Calculated properties

cubic Mg3TiPt2 in Fd-3m, cubic | r2SCAN meta-GGA | absorption of a small sphere in water (400 to 700 nm): 14 μm²/μm³ | absorption of a small sphere in water (700 to 1350 nm): 3.6 μm²/μm³
cubic Hf2MnCo in Fm-3m, cubic | r2SCAN meta-GGA | absorption of a small sphere in water (400 to 700 nm): 11 μm²/μm³ | absorption of a small sphere in water (700 to 1350 nm): 4.8 μm²/μm³
tetragonal YIrCuSi2 in I-4m2, tetragonal | r2SCAN meta-GGA | absorption of a small sphere in water (400 to 700 nm): 22 μm²/μm³ | absorption of a small sphere in water (700 to 1350 nm): 5.8 μm²/μm³
orthorhombic MgZn3 in Pmmn, orthorhombic | r2SCAN meta-GGA | absorption of a small sphere in water (400 to 700 nm): 7.1 μm²/μm³ | absorption of a small sphere in water (700 to 1350 nm): 2.7 μm²/μm³
orthorhombic Ca2YMg2 in Cmmm, orthorhombic | r2SCAN meta-GGA | absorption of a small sphere in water (400 to 700 nm): 33 μm²/μm³ | absorption of a small sphere in water (700 to 1350 nm): 6.9 μm²/μm³
HfZrRuRh in F-43m | r2SCAN meta-GGA | absorption of a small sphere in water (400 to 700 nm): 14 μm²/μm³ | absorption of a small sphere in water (700 to 1350 nm): 6.8 μm²/μm³
orthorhombic Ca2NiPtZn in Imm2, orthorhombic | r2SCAN meta-GGA | absorption of a small sphere in water (400 to 700 nm): 22 μm²/μm³ | absorption of a small sphere in water (700 to 1350 nm): 7.7 μm²/μm³
monoclinic Y6BiSb2Se3 in C2/m, monoclinic | r2SCAN+rVV10 | absorption of a small sphere in water (400 to 700 nm): 13 μm²/μm³ | absorption of a small sphere in water (700 to 1350 nm): 16 μm²/μm³
tetragonal CaLa2P2 in P4/mbm, tetragonal | r2SCAN+rVV10 | absorption of a small sphere in water (400 to 700 nm): 11 μm²/μm³ | absorption of a small sphere in water (700 to 1350 nm): 6.6 μm²/μm³
Y3PtGa3Ge2 in P-62m | r2SCAN meta-GGA | absorption of a small sphere in water (400 to 700 nm): 10 μm²/μm³ | absorption of a small sphere in water (700 to 1350 nm): 4.4 μm²/μm³
monoclinic Ag3Au2Bi2 in C2/m, monoclinic | r2SCAN meta-GGA | absorption of a small sphere in water (400 to 700 nm): 14 μm²/μm³ | absorption of a small sphere in water (700 to 1350 nm): 3.8 μm²/μm³
monoclinic MgPt3B in C2, monoclinic | r2SCAN meta-GGA | absorption of a small sphere in water (400 to 700 nm): 15 μm²/μm³ | absorption of a small sphere in water (700 to 1350 nm): 4.7 μm²/μm³
trigonal Sc4C2F3 in P-3m1, trigonal | r2SCAN+rVV10 | absorption of a small sphere in water (400 to 700 nm): 9.3 μm²/μm³ | absorption of a small sphere in water (700 to 1350 nm): 13 μm²/μm³
orthorhombic SrPd2Al3 in Cmcm, orthorhombic | r2SCAN meta-GGA | absorption of a small sphere in water (400 to 700 nm): 20 μm²/μm³ | absorption of a small sphere in water (700 to 1350 nm): 7.5 μm²/μm³
orthorhombic CaYAu2 in Amm2, orthorhombic | r2SCAN meta-GGA | absorption of a small sphere in water (400 to 700 nm): 36 μm²/μm³ | absorption of a small sphere in water (700 to 1350 nm): 4.8 μm²/μm³
rhombohedral La2AuAl6Si4 in R-3m, rhombohedral | r2SCAN meta-GGA | absorption of a small sphere in water (400 to 700 nm): 11 μm²/μm³ | absorption of a small sphere in water (700 to 1350 nm): 6.1 μm²/μm³
PrRuSn in Pnma | r2SCAN meta-GGA | absorption of a small sphere in water (400 to 700 nm): 13 μm²/μm³ | absorption of a small sphere in water (700 to 1350 nm): 5.0 μm²/μm³
trigonal MgIr2Zn3Ge2 in P3m1, trigonal | r2SCAN meta-GGA | absorption of a small sphere in water (400 to 700 nm): 13 μm²/μm³ | absorption of a small sphere in water (700 to 1350 nm): 5.5 μm²/μm³
Pt9SnSb2 in P2/m | r2SCAN meta-GGA | absorption of a small sphere in water (400 to 700 nm): 9.1 μm²/μm³ | absorption of a small sphere in water (700 to 1350 nm): 3.3 μm²/μm³
tetragonal K3Ag2Cl6 in I4/mmm, tetragonal | r2SCAN+rVV10 | absorption of a small sphere in water (400 to 700 nm): 5.0 μm²/μm³ | absorption of a small sphere in water (700 to 1350 nm): 18 μm²/μm³
orthorhombic Hf2Zn3In in Fmmm, orthorhombic | r2SCAN meta-GGA | absorption of a small sphere in water (400 to 700 nm): 14 μm²/μm³ | absorption of a small sphere in water (700 to 1350 nm): 5.2 μm²/μm³
hexagonal PdGe in P63/mmc, hexagonal | r2SCAN meta-GGA | absorption of a small sphere in water (400 to 700 nm): 21 μm²/μm³ | absorption of a small sphere in water (700 to 1350 nm): 6.2 μm²/μm³
orthorhombic La2Pt8B in Amm2, orthorhombic | r2SCAN meta-GGA | absorption of a small sphere in water (400 to 700 nm): 14 μm²/μm³ | absorption of a small sphere in water (700 to 1350 nm): 4.0 μm²/μm³
cubic perovskite CsEuF3 | r2SCAN meta-GGA | absorption of a small sphere in water (400 to 700 nm): 6.5 μm²/μm³ | absorption of a small sphere in water (700 to 1350 nm): 0.57 μm²/μm³
tetragonal La2Pd5P2 in P4/mmm, tetragonal | r2SCAN meta-GGA | absorption of a small sphere in water (400 to 700 nm): 16 μm²/μm³ | absorption of a small sphere in water (700 to 1350 nm): 5.2 μm²/μm³
tetragonal Y3RuPd2 in P4/mmm, tetragonal | r2SCAN meta-GGA | absorption of a small sphere in water (400 to 700 nm): 25 μm²/μm³ | absorption of a small sphere in water (700 to 1350 nm): 5.4 μm²/μm³
hexagonal Zr4CuSnC2 in P-6m2, hexagonal | r2SCAN meta-GGA | absorption of a small sphere in water (400 to 700 nm): 14 μm²/μm³ | absorption of a small sphere in water (700 to 1350 nm): 6.9 μm²/μm³
rhombohedral Sc2SbSe in R-3m, rhombohedral | r2SCAN meta-GGA | absorption of a small sphere in water (400 to 700 nm): 15 μm²/μm³ | absorption of a small sphere in water (700 to 1350 nm): 12 μm²/μm³
Sc4PI5 in C2/m | r2SCAN+rVV10 | absorption of a small sphere in water (400 to 700 nm): 14 μm²/μm³ | absorption of a small sphere in water (700 to 1350 nm): 9.6 μm²/μm³
hexagonal Ta2BP in P63/mmc, hexagonal | r2SCAN meta-GGA | absorption of a small sphere in water (400 to 700 nm): 12 μm²/μm³ | absorption of a small sphere in water (700 to 1350 nm): 4.8 μm²/μm³
Mg4RhPd3 in R-3m | r2SCAN meta-GGA | absorption of a small sphere in water (400 to 700 nm): 23 μm²/μm³ | absorption of a small sphere in water (700 to 1350 nm): 5.2 μm²/μm³
hexagonal Y3Rh2AgIn3 in P-62m, hexagonal | r2SCAN meta-GGA | absorption of a small sphere in water (400 to 700 nm): 17 μm²/μm³ | absorption of a small sphere in water (700 to 1350 nm): 5.9 μm²/μm³